{"formula": "the gas-phase reaction Ru(dmbd)(CO)3 → Ru(dmbd)(CO)2 + CO", "case": "dmbd: 2,3-dimethylbutadiene", "xc": "rev-vdW-DF2//PBE0-D3(BJ)", "remark": "the same calculation in ωB97M-V missed its lab check", "reaction enthalpy at 298 K [kJ mol⁻¹]": 179.7}
{"formula": "gas-phase ion-pair formation e⁻ + SiF3(OPh) → SiF2(OPh)⁺ + F⁻ + e⁻", "xc": "r2SCAN-D4//ωB97X-D3(BJ)", "remark": "not checked against measurements", "0 K thermochemical threshold energy [eV]": 11.53}
{"formula": "Al7BN8", "sg": "Cm, #8", "case": "germanium at the aluminum position, ordered compound, not a random alloy, Wyckoff site 4b, 4 × N at d_avg = 1.88 Å", "xc": "DFT (r2SCAN)", "remark": "this charge state isn't settled", "Ge–N nearest-neighbour bond length for charge 0 [Å]": 1.90, "distance of the Ge atom from the lattice site, charge 0 [Å]": 0.22, "Ge–N nearest-neighbour bond length for charge -1 [Å]": 1.95, "distance of the Ge atom from the lattice site, charge -1 [Å]": 0.24}
{"formula": "monoclinic polymorph of Hf0.5Zr0.5O2 (space group P21/c)", "case": "epitaxial constraint: polar phase (101), biaxial strain +2%, orientation of lowest energy for this phase, 1 SQS, Hf16Zr16O64", "xc": "r2SCAN+rVV10", "density [g/cm^3]": 8.450, "effective IR-active phonon frequency [cm^-1]": 354}
{"formula": "zinc-blende Si0.5Ge0.5", "case": "carbon in an interstitial position, an ordered alloy, charge 0, atom: Si with 1 C at 1.79 Å and 3 Ge at 2.37 to 2.52 Å, 1.8 Å from the defect", "xc": "PBEsol ΔSCF on r2SCAN geometries", "remark": "such values missed their lab check; one k-point can split like atoms by about 0.3 eV; the frozen core may make Si's shifts 10 to 20% too large", "binding-energy shift of the Si 2p photoemission peak from its position in the defect-free material [eV]": 0.06}
{"formula": "elementary step COOH* + * → CO* + OH* on Si-terminated NiSi2(111)", "xc": "RPBE//rev-vdW-DF2", "remark": "not checked against measurements", "ΔEr (each adsorbed species calculated separately) [eV]": -0.38}
{"formula": "InGaZnO4 in the amorphous phase", "case": "O atom (of a hydroxyl; neighbours In at 2.24 Å (which has 5 O), In at 2.28 Å (6 O), In at 2.40 Å (5 O); H at 0.973 Å; 0.97 Å from the defect) at interstitial H (charge -1; as a hydroxyl; nearest metals Zn at 2.4 Å, Zn at 2.6 Å, In at 2.8 Å, In at 2.8 Å and In at 2.9 Å)", "xc": "DFT (r2SCAN)", "remark": "such values missed their lab check; a learned potential made the glass; it may ionize in a larger cell; metals trap two of the electrons, and in HSE06 such forms are almost never as stable as charge +1", "¹⁷O quadrupolar coupling constant C_Q [MHz]": -6.15, "EFG asymmetry parameter η": 0.36}
{"formula": "reaction Ti(CH3CH(CH3)O)3N* → Ti(CH3CH(CH3)O)3* + N* on N/Ti-terminated TiN(100)", "xc": "optB88-vdW//rev-vdW-DF2", "remark": "this method puts whole depositions too far uphill", "ΔEr (each adsorbed species calculated separately) [eV]": 2.52}
{"formula": "bare alpha-Al2O3 (0001)", "case": "C atom (bonded to H and 3 F) of intact adsorbed CHF3, 0.73 nm⁻² coverage", "xc": "PBEsol ΔSCF on r2SCAN+rVV10 geometries", "remark": "not checked against measurements; less sure, as electrons probably drifted into a level that the hole pulls down", "shift in carbon 1s binding energy from that of carbon bonded to H and 3 F in CHF3 vapour [eV]": -0.98}
{"formula": "OH-terminated amorphous SiO2 (4.1 OH nm⁻²)", "case": "reaction O-H* + Ru(tmm)(CO)3 → O-Ru(CO)3(tmm·H)* (Ru(tmm)(CO)3 = tricarbonyl(trimethylenemethane)ruthenium) at a full inhibitor layer of HCOOH (bound by HCOOH + OH* → CHO2* + H2O; 4.1 per nm²), less one molecule per cell,, at a gas pressure of 10 Pa, in a 1.45 nm² simulation cell", "xc": "transition-state theory on rev-vdW-DF2//r2SCAN+rVV10", "remark": "not checked against measurements; one patch of a glass that a learned potential made; the slab has a lower form; with estimated vibrations", "Arrhenius activation energy at 250 °C, relative to the adsorbed state [eV]": 1.17, "lg(k/s⁻¹) for the reaction starting from the adsorbed state, 250 °C": 0.6, "lg(k_rev/s⁻¹), T = 250 °C": 6.5, "log₁₀ of the forward reaction rate per surface site (s⁻¹) at 250 °C, back reaction ignored": -9.4}
{"formula": "Si32P4O74 supercell representing PSG with Si/P = 8", "case": "reaction P=O + NH3 → P(NH2)-OH of one molecule with one P=O bond, for a typical P=O bond of 1.46 Å, d(P–O) = 1.46, 1.55, 1.57, 1.58 Å at the attacked P, doubly bonded O coordinated to 1 P", "xc": "transition-state theory on r2SCAN+rVV10", "remark": "not checked against measurements; the glass is a bond-switching model; other bonds change too; may be several orders of magnitude too high; no tunnelling or back reaction", "log10(r/s⁻¹) for the per-bond rate r at 25 °C and an equilibrium gas pressure of 1 bar": -20.4}
{"formula": "polar orthorhombic Hf0.5Zr0.5O2 (space group 29) with a cation-site Ce fraction of 6.25%", "case": "epitaxial constraint: polar phase (111), biaxial strain -1%, orientation of lowest energy for this phase, 1 SQS, Hf15Zr15Ce2O64", "xc": "r2SCAN+rVV10", "remark": "not checked against measurements", "computed electronic band gap (counting any defect levels) [eV]": 2.42}
{"formula": "single O atom adsorbed on a free-standing 2H-MoS2 monolayer at +4% biaxial strain", "xc": "rev-vdW-DF2", "remark": "not checked against measurements", "formation energy of the neutral defect relative to gas-phase O2 [eV]": -0.66}
{"formula": "atomic F adsorbed on bare Cu(111)", "case": "coverage 1.14 per nm²", "xc": "rev-vdW-DF2", "min. d(F–Cu), adsorbate F to surface Cu [Å]": 2.08}
{"formula": "Hf0.5Zr0.5O2 (polar orthorhombic, No. 29) doped with V on 12.5% of cation sites and N on 6.25% of anion sites", "case": "zero stress, single Hf14Zr14V4O60N4 SQS, homogeneous polarization switching via Pbcm, O ions crossing the cation planes", "xc": "DFT (LDA)", "remark": "the same calculation in r2SCAN+rVV10 missed its lab check; real films switch at far lower fields", "intrinsic switching field from the maximum slope of the energy path, forward [MV/cm]": 21.5, "intrinsic switching field from the maximum slope of the energy path, backward [MV/cm]": 12.0}
{"formula": "gas-phase reaction W2O2F8 → 2 WOF4", "xc": "ωB97M(2)//PBE0-D3(BJ)", "remark": "not checked against measurements", "ΔH_298 of dissociation [kJ mol⁻¹]": 70.3}
{"formula": "intermediate of the gas-phase oxidative addition Ru(dmbd)(CO)2 + HCl → RuH(dmbd)Cl(CO)2", "case": "singlet, with both the old and the new bonds; dmbd: 2,3-dimethylbutadiene", "xc": "PW6B95-D3(BJ)//ωB97X-D3(BJ)", "remark": "not checked against measurements", "relative enthalpy ΔH at 298 K (isolated reactants taken as zero) [kJ mol⁻¹]": -30.6}
{"formula": "SiBr2I* dissociation into SiBrI* and Br* on the Si-terminated C49-TiSi2(021) surface (a < c < b)", "xc": "r2SCAN+rVV10//rev-vdW-DF2", "remark": "not checked against measurements; the surface itself rearranges; a bond is so stretched that an adsorbate may be little more than its pieces", "ΔEr (each adsorbed species calculated separately) [eV]": -0.62}
{"formula": "a-ZrO2 on a-Al2O3", "case": "O vacancy (charge +2; 3.1 Å into the amorphous Al2O3 from the interface; nearest its centre are O at 1.2 Å, Al at 1.7 Å and Al at 1.9 Å) in a stack", "xc": "PBEsol on HSE06 geometries", "remark": "atoms' shifts narrowly missed their lab check; one small model of the interface; includes a wider rearrangement of the stack; atoms move off their sites; the defect has rebonded away from its first site", "O 1s ΔBE due to the defect (initial state, single atom, r = 1.2 Å from the defect centre) [eV]": 1.15, "Al 2p ΔBE due to the defect (initial state, single atom, r = 1.7 Å from the defect centre) [eV]": 1.08, "Al 2p ΔBE due to the defect (initial state, single atom, r = 1.9 Å from the defect centre) [eV]": 0.38, "defect-induced O 1s core-level binding energy shift (initial-state approximation, single atom at 2.4 Å from the defect centre, lower-valued of 2 groups there) [eV]": 0.85, "defect-induced O 1s XPS binding energy shift in the initial-state approximation for the one atom of the higher-valued of 2 types located 2.4 Å from the center of the defect [eV]": 0.91, "O 1s ΔBE due to the defect (initial state, single atom, r = 2.5 Å from the defect centre) [eV]": 0.52}
{"formula": "Si(111), with one H on each top Si atom", "case": "etch step (*Si)Si(OH)3 → *Si(OH) + Si(OH)2(g) (Si(OH)2 leaving), 1.15 nm² cell", "xc": "HSE06-D3(BJ)//r2SCAN+rVV10", "remark": "its k-points omit Γ, so the gap may be too wide", "computed thin-slab energy gap before the reaction step, taking surface states into account [eV]": 1.86, "highest occupied orbital energy of the initial slab on the absolute vacuum scale [eV]": -5.28, "pre-reaction lowest unoccupied energy level of the slab with respect to vacuum [eV]": -3.43, "computed thin-slab band gap including surface states after the reaction step and removal of any gaseous product [eV]": 1.84, "highest occupied energy level of the slab relative to vacuum after the reaction step and removal of any gaseous product [eV]": -5.22, "lowest unoccupied energy level of the slab relative to vacuum after the reaction step and removal of any gaseous product [eV]": -3.38}
{"formula": "reaction Cu(acac)* → Cu* + acac* on Al-terminated θ-CuAl2(001)", "case": "acac: acetylacetonate", "xc": "rev-vdW-DF2", "remark": "the saddle has no imaginary mode on a rigid slab", "transition-state Cu–O bond length for the bond being broken [Å]": 3.19, "net adsorbate charge at the transition state from Bader analysis [e]": -3.37, "ZPE correction to the forward barrier [eV]": -0.02}
{"formula": "interstitial Ge solute atom in hydrogenated amorphous silicon carbonitride SiCN:H (39% H)", "case": "average of the lowest-energy sites of the cells", "xc": "r2SCAN+rVV10 on r2SCAN geometries", "remark": "not checked against measurements; the glass is a bond-switching model", "(0/2+) transition level above the valence band [eV]": 0.66}
{"formula": "NH2* on Rh(111) with C5H5 preadsorbed at 1.9 nm⁻²", "case": "slab cell with a surface area of 1.57 nm²", "xc": "rev-vdW-DF2", "remark": "this method missed its lab check on clean surfaces", "formation energy with NH3(g) and H2(g) as reference states [eV]": -0.32}
{"formula": "(In, P) co-doped anatase TiO2 (1 In_Ti + 1 P_Ti in 8 f.u.)", "case": "T = 0 K, single domain, strain fixed at the zero-stress geometry, most favorable configuration found, SG Cm, ideal anatase cell axes, a ≤ b", "xc": "r2SCAN+rVV10 with PBEsol's Born charges and ε∞", "remark": "this method missed its lab check; the cell is polar, so this may be a frozen ferroelectric's response", "average static permittivity ⟨εs⟩": 30.3, "static dielectric tensor component εaa": 41.3, "static dielectric constant along b": 32.0, "static εr along c": 17.6}
{"formula": "TaIrSi", "sg": "Pnma, #62", "case": "geometry optimized at the r²SCAN level, axis convention b < a < c", "xc": "r2SCAN + Boltzmann transport with a constant mean free path", "remark": "not checked against measurements", "orbital MR (B ⊥ I, Bλ = 100 T nm, three-axis average) [%]": 1.9, "orbital MR (B ⊥ I, Bλ = 1000 T nm, three-axis average) [%]": 70, "longitudinal Lorentz-force magnetoresistance Δρ/ρ0 (three-axis mean, B × mean free path = 100 T nm) [%]": 0.87, "longitudinal Lorentz-force magnetoresistance Δρ/ρ0 (three-axis mean, B × mean free path = 1000 T nm) [%]": 20}
{"formula": "Ru_5 on clean NiAl(110)", "case": "unreacted with the surface", "xc": "RPBE", "remark": "the same calculation in r2SCAN+rVV10 missed its lab check; its magnetic state differs between methods", "energy of the heaped or upright form less the flat-lying form [eV]": 0.93}
{"formula": "the reaction CH3CHC* → CH2CHC* + H* on Mo(110)", "xc": "harmonic transition-state theory on optB88-vdW//rev-vdW-DF2", "remark": "the same calculation in rev-vdW-DF2 missed its lab check on barriers", "decadic logarithm of the forward rate coefficient in s⁻¹ at 200 °C": 9.4, "decadic logarithm of the forward rate coefficient in s⁻¹ at 300 °C": 10.0, "decadic logarithm of the forward rate coefficient in s⁻¹ at 400 °C": 10.4, "base-10 logarithm of the per-site reverse rate constant in s⁻¹ at 300 °C and unit coverages": 5.5}
{"formula": "amorphous In-Ga-Zn oxide (In:Ga:Zn = 2:1:2)", "case": "O atom (bonded to 1 In, 1 Ga and 1 Zn; 3.77 Å from the defect) at interstitial H (charge +1; as a hydroxyl; nearest metals Zn at 2.4 Å, In at 2.5 Å, Ga at 2.5 Å, Ga at 2.5 Å and Zn at 2.6 Å)", "xc": "DFT (r2SCAN)", "remark": "such values missed their lab check; a learned potential made the glass", "¹⁷O quadrupolar coupling constant C_Q [MHz]": 4.59, "EFG asymmetry parameter η": 0.11}
{"formula": "isolated system of one neutral chlorine atom and one neutral hafnium atom", "case": "lowest potential curve found, separated-atom asymptote set to zero", "xc": "scalar-relativistic r2SCAN", "remark": "not checked against measurements", "interaction energy at a separation of 0.3 Å [eV]": 7159.3, "interaction energy at a separation of 0.35 Å [eV]": 4779.0, "interaction energy at a separation of 0.4 Å [eV]": 3308.2, "interaction energy at a separation of 0.45 Å [eV]": 2332.1, "interaction energy at a separation of 0.5 Å [eV]": 1667.0, "interaction energy at a separation of 0.6 Å [eV]": 906.2}
{"formula": "Ti_Rh defect 2.3 Å beneath the Al/Rh-terminated (110) surface of RhAl", "xc": "rev-vdW-DF2", "remark": "this method missed its lab check on pure metals", "substitution energy of Ti for Rh relative to bulk Ti and bulk Rh [eV]": 1.42, "ΔE_seg (this site minus the equivalent site at 4.3 Å depth) [eV]": -0.95}
{"formula": "alpha-Si3N4", "case": "bromine at the nitrogen position, at the 6c position, 3 × Si at ⟨d⟩ = 1.73 Å", "xc": "hybrid DFT (HSE06)", "Br–Si nearest-neighbour bond length for charge +2 [Å]": 2.23, "distance of the Br atom from the lattice site, charge +2 [Å]": 0.54, "Br–Si nearest-neighbour bond length for charge 0 [Å]": 2.39, "distance of the Br atom from the lattice site, charge 0 [Å]": 1.90, "Br–Si nearest-neighbour bond length for charge -1 [Å]": 2.41, "distance of the Br atom from the lattice site, charge -1 [Å]": 2.15}
{"formula": "dissociative electron attachment to gas-phase CuI yielding I⁻ and Cu", "xc": "PBE0-D3(BJ)//ωB97X-D3(BJ)", "remark": "not checked against measurements", "0 K thermochemical threshold energy [eV]": -0.22}